* Bi3SbS6 (P21/m, no. 11): r2SCAN+rVV10 energy relative to the most stable decomposition products 32 meV/atom
* CdHg3Ta18Ti2 (P4mm, no. 99), (001) face: RPBE DFT-RPBE adsorption energy E_ads of H 0.30 eV, ΔE_OH* (RPBE) 0.36 eV, DFT-RPBE adsorption energy of atomic hydrogen minus that of OH -0.06 eV
* Al2Os2Si (I4/mmm, no. 139): DFT-r2SCAN modulus of rigidity 106 GPa, Young's modulus of elasticity 276 GPa
* Mo12Lu7GdO48 (P1, no. 1): DFT-HSE06 calculated min. direct gap 5.02 eV
* PtWTa (P4/nmm, no. 129): revTPSS calculated band gap 0.00 eV
* Mg24Sr11Sb24 (R-3, no. 148): DFT-r2SCAN modulus of rigidity 23 GPa, Young's modulus of elasticity 59 GPa
* CuGeSi3As3 (Pmn21): DFT-r2SCAN magnetic moment 0.00 μ_B/atom
* Sc3SnB5 (P-6m2): DFT-PBEsol calculated band gap 0.00 eV
* TaSeCl (Pmn21): vdW-DF-cx mass density 7.58 g/cm³, energy relative to the most stable decomposition products 25 meV/atom, electronic density of states at the Fermi level N(EF) 0.18 per eV per atom
* NbGeAs (P4/nmm): r2SCAN+rVV10 modulus of rigidity 95 GPa, Young's modulus of elasticity 235 GPa
* CdAg2SiS4 (I-42m, no. 121): DFT-r2SCAN modulus of rigidity 17 GPa, Young's modulus of elasticity 47 GPa
* Cu11Se6 (P-1, no. 2): DFT-r2SCAN magnetic moment 0.00 μ_B/atom